compound, symmetry, system, method, remark, result
Ba2NbO4, No. 139, -, MACE-MPA-0 (machine-learned potential), -, bulk modulus K 80 GPa
Cu3VSe3S, R3m, -, AM05, -, electron effective mass 1.53 m₀
Ru2NiB2, No. 127, "Ni-site Pt (Pt_Ni), sublattice concentration 1/8", GGA-PBEsol, -, density of states N(E) averaged over approximately E_F ± 0.4 eV 0.635 states/eV per atom
Sc3Cu4Si2, P-62m, -, GGA-PBEsol, -, density of states N(E) averaged over approximately E_F ± 0.2 eV 0.559 states/eV per atom; Hill-averaged shear modulus G_H 67.77 GPa; isotropic Young's modulus in the Voigt–Reuss–Hill (VRH) scheme 171.5 GPa; elastic modulus C11 196.4 GPa; elastic modulus C12 66.21 GPa; elastic modulus C13 96.51 GPa
Ca2PtP, No. 38, -, r²SCAN, -, unit-cell edge length a 4.319 Å; lattice parameter b 4.323 Å; c 9.826 Å; crystal density 5.543 g cm⁻³; mean NN distance 2.650 Å; minimum atomic pair distance r_min 2.395 Å
CsKCd2P2, No. 164, "(11-20) facet, slab thickness = 4.4 Å", HLE17, -, CBM depth below vacuum 1.38 eV
AgCuGeSe3, No. 9, -, r²SCAN, -, minimum atomic pair distance r_min 2.340 Å
Pd9NiSn2, P4/mmm, -, r²SCAN, not the ground state; doubtful, elastic modulus C33 211.2 GPa; elastic modulus C44 75.78 GPa; Poisson's ratio (Voigt–Reuss–Hill average) 0.376
AuAg4, -, "(001) film, about 10 Å thick ({100} on the underlying cubic axes), with Pd for the outermost Ag", HSE12+SOC, -, computed band gap 0.00 eV
delta-WN, No. 187, -, optB88-vdW, -, density of states N(E) averaged over approximately E_F ± 0.4 eV 0.527 states/eV per atom
auricupride (AuCu3), -, "Au-site Ca (Ca_Au), sublattice concentration 1/8", HSE06, -, ΔE_sub 0.98 eV
HfRhCoGa, No. 216, "(110) facet, slab thickness = 6.5 Å", r²SCAN, -, net magnetic moment μ 0.26 Bohr magnetons per atom
Y2PdGa, No. 11, -, HSE06, "doubtful: the k-mesh, or the interpolation on it, may be too coarse", density of states N(E) averaged over approximately E_F ± 0.4 eV 0.463 states/eV per atom
YNiSiN, P4/nmm, -, GGA-PBEsol, -, atomic volume 13.3 Å³ per atom
CoPdNi3, No. 8, -, HISS, -, net magnetic moment μ 0.98 Bohr magnetons per atom
Na2ZrCl6, No. 148, "2D form, 4-layer slab", rVV10, -, CBM depth below vacuum 4.52 eV